Calculated properties

According to PBE0-D3(BJ)//ωB97X-D3(BJ), the gas-phase dissociative ionization e⁻ + Ge(NHMe)4 → Ge(NHMe)3⁺ + NHMe + 2 e⁻ (remark: not checked against measurements) has a thermochemical reaction threshold ΔE(0 K) of 8.94 eV.
At the RPBE on rescaled r2SCAN geometries level, a free-standing (110) nanofilm (thickness 1.09 nm) of cubic iridium in Fm-3m (8 atomic layers, with 9.5 Cl atoms/nm² adsorbed in an ordered layer on the top face, 300 K, current along [1-10]) (remark: not checked against measurements; functionals differ widely on its moments; the adsorbed atoms are so close that they probably repel and overlap; for the clean film: a lower magnetic state may have been missed) shows a ballistic conductance normalised by that of the bare film for the same transport direction of 0.894.